[transition-state theory on optB88-vdW//r²SCAN+rVV10] W (110), bare, reaction MoCl5 → MoCl4* + Cl* at a full inhibitor layer of (3-aminopropyl)triethoxysilane (bound by APTES → SiC7H18NO2* + C2H5O*; 1.3 per nm²), 1.48 nm² cell, gas at 10 Pa (remark: not checked against measurements; from a constrained structure, not a true saddle; other bonds change too; the reference layer relaxed to a lower form; with estimated vibrations): log10 of the reverse rate constant in s⁻¹ (400 °C) = 10.9